DFT results

1. monoclinic HfO2 [No. 14], Se(O) center, O site, CN = 4 (Hf), d_avg = 2.20 Å, M = 0 μB (q = +6), 1 μB (q = +5), metastable at q = +6: r²SCAN (remark: it has rearranged away from the named sites; one charge is never the lowest (negative U); an unsure charge correction; one charge would lose its carrier to a band; such energies were too low in their lab check) vertical emission energy if radiative (electron capture at charge +6) 1.94 eV
2. 4H-SiC [No. 186], Cl(C)-V(C) complex, C_k–C_k site pair, M(q = +3) = 0 μ_B, M(q = +2) = 1 μ_B, with the q = +3 state metastable: DD-r2SCAN (remark: such values missed their lab check) vertical emission energy if radiative (electron capture at charge +3) 1.82 eV, vertical photoionization energy (electron release from charge +2) 3.04 eV, vertical emission energy if radiative (hole capture at charge +2) 0.46 eV, vertical photoionization energy (hole release from charge +3) 1.69 eV